Calculated properties

compound, system, method, remark, bond distance R(O–C) [Å], bond distance R(O–Ti) [Å], z coordinate relative to the highest non-hydrogen atom of the slab without adsorbate [Å]
hydroxylated anatase TiO2(001) at a terminal OH coverage of 4.7 nm⁻², "O atom (in C3H9O3Ti; bonded to C and Ti; one of 2 alike) of the adsorbed product of the step O-H* + Ti(OMe)4 → O-Ti(OMe)3* + MeOH, surface coverage 0.78 nm⁻²", r2SCAN+rVV10, the real surface's full reconstruction is left out; the product may have lower forms, 1.40, 1.79, 2.2